formula & case & functional & remark & BE(Hf 4f7/2) relative to E$_{vac}$ of the surface prior to adsorption (single-line experimental calibration) [eV] \\
\hline
hydroxylated monoclinic HfO2(-111), with 2.3 terminal OH and 2.3 bridging OH per nm² & Hf atom (in C4H13HfN2; bonded to H and 2 N, and to 2 O of the surface) of the adsorbed product of the step O-Hf(NMe2)3* → O-HfH(NMe2)2* + MeN=CH2 (earlier: Hf(NMe2)4 binds at O-H and loses NMe2 as HNMe2), coverage 0.76 per nm² & HSE06 ΔSCF on r2SCAN+rVV10 geometries & its lab check passed, but had no case like this; its calibration, in a metal, may not carry over; the product may have lower forms; less sure for a transition metal in a compound & 20.55 \\